Computed values

[r²SCAN] WPb2CaO6 in Pa-3: density = 8.19 g/cm³, cohesive energy of the solid = 5.43 eV per atom
[r²SCAN+rVV10] CSe2 in I-42d: density = 4.98 g/cm³, signed distance to the hull of all other phases (positive above) = 709 meV atom⁻¹, cohesive energy of the solid = 3.66 eV per atom
[r²SCAN] Ba3CaRh4Ge4H4 in P4/mmm: density = 6.09 g/cm³, cohesive energy of the solid = 4.17 eV per atom, D(E_F) = 0.24 per eV per atom
[r²SCAN] Ta3CuO8 in P21/c: density = 8.44 g/cm³, signed distance to the hull of all other phases (positive above) = 18 meV atom⁻¹, cohesive energy of the solid = 6.96 eV per atom
[r²SCAN] Co2BC in Amm2: density = 7.51 g/cm³, signed distance to the hull of all other phases (positive above) = 374 meV atom⁻¹, cohesive energy of the solid = 5.58 eV per atom, D(E_F) = 0.30 per eV per atom
[r²SCAN+rVV10] BiSnCs5P2 in P21/c: density = 4.78 g/cm³, signed distance to the hull of all other phases (positive above) = 27 meV atom⁻¹, cohesive energy of the solid = 2.41 eV per atom
[r²SCAN] LiSiC2 in P-4n2: density = 1.61 g/cm³, cohesive energy of the solid = 4.96 eV per atom
[r²SCAN+rVV10] Hg(IO3)2 in P3: density = 6.94 g/cm³, signed distance to the hull of all other phases (positive above) = 18 meV atom⁻¹, cohesive energy of the solid = 2.69 eV per atom
[r²SCAN+rVV10] Bi2Sb in P-3m1: density = 9.23 g/cm³, signed distance to the hull of all other phases (positive above) = 69 meV atom⁻¹, cohesive energy of the solid = 2.55 eV per atom, D(E_F) = 0.51 per eV per atom; vs experiment: Bi2Sb (R-3m): density 8.886 g/cm³ (287.15 K, specific gravity of Bi-Sb alloy)
[r²SCAN] RbTlO2 in I-42d: density = 6.65 g/cm³, signed distance to the hull of all other phases (positive above) = 40 meV atom⁻¹, cohesive energy of the solid = 3.19 eV per atom
[optB86b-vdW] BiAuKBr in P4/nmm: density = 6.46 g/cm³, signed distance to the hull of all other phases (positive above) = 293 meV atom⁻¹, D(E_F) = 0.08 per eV per atom
[r²SCAN] lithium lutetium fluoride in P-42c: density = 6.26 g/cm³, signed distance to the hull of all other phases (positive above) = 17 meV atom⁻¹, cohesive energy of the solid = 5.56 eV per atom; vs experiment: LiLuF4 (scheelite, I41/a): density 6.19 g/cm³ (single crystal)
[r²SCAN+U+rVV10] ZrMnRbF7 in C2/m: density = 4.09 g/cm³
[r²SCAN] IrNa3B in P4/nmm: density = 3.65 g/cm³, signed distance to the hull of all other phases (positive above) = 40 meV atom⁻¹, cohesive energy of the solid = 3.47 eV per atom, D(E_F) = 0.29 per eV per atom
[r²SCAN+rVV10] Cd3Tl2Te4 in Pnma: density = 6.95 g/cm³, signed distance to the hull of all other phases (positive above) = 31 meV atom⁻¹, cohesive energy of the solid = 2.51 eV per atom
[r²SCAN+rVV10] IrBeSbSe2 in Pca21: density = 8.48 g/cm³, signed distance to the hull of all other phases (positive above) = 70 meV atom⁻¹, cohesive energy of the solid = 4.58 eV per atom
[r²SCAN] C14H3F4 in P-6: density = 1.97 g/cm³, signed distance to the hull of all other phases (positive above) = 48 meV atom⁻¹, cohesive energy of the solid = 6.12 eV per atom, D(E_F) = 0.07 per eV per atom
[r²SCAN] Li5Si2B12 in Amm2: density = 1.80 g/cm³, signed distance to the hull of all other phases (positive above) = 72 meV atom⁻¹, cohesive energy of the solid = 5.00 eV per atom
[r²SCAN] zinc-blende manganese selenide in F-43m: density = 4.47 g/cm³, signed distance to the hull of all other phases (positive above) = -204 meV atom⁻¹, cohesive energy of the solid = 3.82 eV per atom; vs experiment: MnSe (cubic, Fm-3m): density 5.45 g/cm³ (298 K); MnSe (α, Fm-3m): cohesive energy 697.5 kJ/mol, or 3.615 eV per atom (298 K, mass spectrometry)
[r²SCAN+rVV10] Tl4Si2Te5Se in P21: density = 6.92 g/cm³, signed distance to the hull of all other phases (positive above) = 10 meV atom⁻¹, cohesive energy of the solid = 3.16 eV per atom
[r²SCAN] CsCl-type OsTi: density = 13.52 g/cm³, signed distance to the hull of all other phases (positive above) = -275 meV atom⁻¹, cohesive energy of the solid = 7.21 eV per atom, D(E_F) = 0.16 per eV per atom
[r²SCAN+U] Fe3YCa2O9 in P21/c: density = 4.87 g/cm³, signed distance to the hull of all other phases (positive above) = -2 meV atom⁻¹
[r²SCAN] ZnSiAsP in I212121: density = 4.11 g/cm³, signed distance to the hull of all other phases (positive above) = 8 meV atom⁻¹, cohesive energy of the solid = 3.43 eV per atom
[r²SCAN] TiLi2O2 in P31m: density = 3.59 g/cm³, signed distance to the hull of all other phases (positive above) = 186 meV atom⁻¹, cohesive energy of the solid = 4.86 eV per atom